Computed values

out-diffusion of N at Si-terminated C49-TiSi₂(021), axes a < c < b, the most weakly bound atom of an adsorbed layer of 9.8 N atoms/nm² (8 per cell), with the others left on the surface, from its most stable site up to 2.37 Å deep to that on the surface | r2SCAN+rVV10 + harmonic transition-state theory on rescaled rev-vdW-DF2 geometries and vibrations (remark: not checked against measurements; the real surface would probably be partly covered by its own adatoms; the layer reconstructs the surface, and other reconstructions may be lower; a whole plane shifted sideways, so it may depend on the slab's size; a lower route may have been missed; the highest saddle may be that of a move along the surface; rough, as the saddle is mainly a motion of other atoms) | rate constant at 200 °C expressed as log₁₀(k/s⁻¹) 5.7 | rate constant at 300 °C expressed as log₁₀(k/s⁻¹) 7.0 | rate constant at 400 °C expressed as log₁₀(k/s⁻¹) 7.9
amorphous Ga-Zn oxide (Ga:Zn = 1:2), O atom (neighbours Ga at 1.87 Å (which has 4 O), Zn at 1.93 Å (4 O), Zn at 2.00 Å (5 O), Zn at 2.01 Å (4 O)), defect-free, quenched sample 2, 1 eV broadening, energy scale calibrated to ZnO's measured peak | r2SCAN with half a core hole (remark: such values missed their lab check; a learned potential made the glass) | E_onset (O K-edge, σ = 0.25 Mb) 532.99 eV | center of gravity of the O K-edge absorption from 528 to 548 eV 539.31 eV | X-ray absorption peak energy Ep (O K edge, 1st of 3 peaks) 534.8 eV | O K-edge photoabsorption peak location (no. 2 of 3) 537.8 eV | position of the 3rd of 3 oxygen K-edge X-ray absorption peaks 546.4 eV